When Zn incorporated on the Ti sublattice in Ti2N in P42/mnm (element-rich limits at μ_i = μ_i(pure element) or where a vacancy formation energy reaches zero, other compounds neglected) is calculated with RPBE on r2SCAN geometries (remark: not checked against measurements), the solution energy of Zn under Ti-rich conditions, relative to bulk Zn is 3.03 eV and the solution energy of Zn under N-rich conditions, relative to bulk Zn is 1.26 eV.
We ran DD-RSH-CAM on Fe incorporated on the Al sublattice in Ga7AlAs8 in F-43m (ordered phase of the alloy) (remark: spin-orbit coupling matters here, and is left out; less sure for a partly filled d or f shell; this method missed its lab check) and found that its (0/-1) thermodynamic transition level above the valence band edge is 0.42 eV and its (0/-1) thermodynamic transition level below the conduction band edge is 1.29 eV.